Calculated properties

Calculations on Ni3Pt3Sc2 (space group #47) with r2SCAN yield a 11 component of the elastic stiffness tensor in Voigt notation of 283 GPa, a 12 component of the elastic stiffness tensor in Voigt notation of 147 GPa, a 13 component of the elastic stiffness tensor in Voigt notation of 140 GPa, a 22 component of the elastic stiffness tensor in Voigt notation of 285 GPa, a 23 component of the elastic stiffness tensor in Voigt notation of 134 GPa and a 33 component of the elastic stiffness tensor in Voigt notation of 269 GPa.